Calculated properties

4H-silicon carbide, complex of the carbon vacancy and sulfur incorporated on the carbon sublattice, 4H polytype, charge +1, Cs symmetry, atom: the defect's S, with 4 Si as neighbours / HSE06 at r2SCAN's lattice / Einstein frequency along the stiffest axis (all other atoms fixed) 422 1/cm
BN (space group F-43m), C on N's site next to a vacancy of B, charge -2, C3v symmetry, atom: the defect's C, with 3 B as neighbours / PBEsol at r2SCAN's lattice / Einstein frequency along the stiffest axis (all other atoms fixed) 955 1/cm
zinc telluride, aluminum incorporated on the zinc sublattice, charge +1, Td symmetry, atom: the defect's Al, with 4 Te as neighbours / DFT (r2SCAN) / Einstein frequency along the stiffest axis (all other atoms fixed) 287 1/cm / middle principal Einstein frequency of the atom with the rest of the lattice held fixed 287 1/cm / ν̃_E (softest axis, all other atoms fixed) 287 1/cm
2H-tungsten diselenide, complex of the tungsten vacancy and phosphorus incorporated on the selenium sublattice, 2H polytype, at the measured lattice, charge -2, C1 but nearly Cs symmetry, atom: the defect's P, with 1 Se and 2 W as neighbours / DFT (r2SCAN) (remark: the ground state's spin is unsure; may depend on the cell's size and k-points) / Einstein frequency along the stiffest axis (all other atoms fixed) 370 1/cm / middle principal Einstein frequency of the atom with the rest of the lattice held fixed 302 1/cm / ν̃_E (softest axis, all other atoms fixed) 176 1/cm
aluminum nitride, complex of carbon incorporated on the nitrogen sublattice and beryllium incorporated on the aluminum sublattice, charge +4, C1 symmetry, atom: the defect's C, with 2 N, 1 Be and 1 Al as neighbours / DFT (r2SCAN) / Einstein frequency along the stiffest axis (all other atoms fixed) 963 1/cm / middle principal Einstein frequency of the atom with the rest of the lattice held fixed 854 1/cm / ν̃_E (softest axis, all other atoms fixed) 532 1/cm
alpha-aluminum oxide, complex of a native oxygen interstitial and silicon incorporated on the aluminum sublattice, charge +1, C1 symmetry, atom: the defect's Si, with 6 O as neighbours / DFT (r2SCAN) / Einstein frequency along the stiffest axis (all other atoms fixed) 743 1/cm / middle principal Einstein frequency of the atom with the rest of the lattice held fixed 481 1/cm / ν̃_E (softest axis, all other atoms fixed) 474 1/cm
wurtzite beryllium oxide, complex of boron incorporated on the beryllium sublattice and boron incorporated on the beryllium sublattice, charge 0, C1 symmetry, atom: the defect's B with the longer distance to its nearest O, with 3 O and 1 B as neighbours / DFT (r2SCAN) / Einstein frequency along the stiffest axis (all other atoms fixed) 929 1/cm / middle principal Einstein frequency of the atom with the rest of the lattice held fixed 785 1/cm / ν̃_E (softest axis, all other atoms fixed) 628 1/cm
diamond (carbon), complex of a substitutional nitrogen atom and a substitutional nitrogen atom, charge 0, D3d symmetry, atom: one of the defect's two N, with 3 C as neighbours / PBEsol at r2SCAN's lattice / Einstein frequency along the stiffest axis (all other atoms fixed) 1003 1/cm
β-silicon nitride, complex of silicon on the nitrogen site and magnesium incorporated on the silicon sublattice, charge -1, C1 symmetry, atom: the defect's Mg, with 4 N as neighbours / DFT (r2SCAN) (remark: the structure may be metastable in r2SCAN) / Einstein frequency along the stiffest axis (all other atoms fixed) 501 1/cm / middle principal Einstein frequency of the atom with the rest of the lattice held fixed 498 1/cm / ν̃_E (softest axis, all other atoms fixed) 248 1/cm
monoclinic hafnia (space group P2_1/c, No. 14), complex of silicon incorporated on the hafnium sublattice and niobium incorporated on the hafnium sublattice, charge -1, C1 symmetry, atom: the defect's Si, with 5 O as neighbours / HSE06 at r2SCAN's lattice / Einstein frequency along the stiffest axis (all other atoms fixed) 557 1/cm
indium phosphide, complex of oxygen incorporated on the phosphorus sublattice and beryllium incorporated on the indium sublattice, charge +2, Cs symmetry, atom: the defect's Be, with 1 O and 2 P as neighbours / DFT (r2SCAN) / Einstein frequency along the stiffest axis (all other atoms fixed) 825 1/cm / middle principal Einstein frequency of the atom with the rest of the lattice held fixed 524 1/cm / ν̃_E (softest axis, all other atoms fixed) 356 1/cm
wurtzite GaN (space group P63mc), As on N's site next to Be on Ga's site, charge +1, Cs symmetry, atom: the defect's Be, with 3 N and 1 As as neighbours / DFT (r2SCAN) (remark: the structure may be metastable in r2SCAN; the structure changed as it relaxed) / Einstein frequency along the stiffest axis (all other atoms fixed) 633 1/cm / middle principal Einstein frequency of the atom with the rest of the lattice held fixed 622 1/cm / ν̃_E (softest axis, all other atoms fixed) 565 1/cm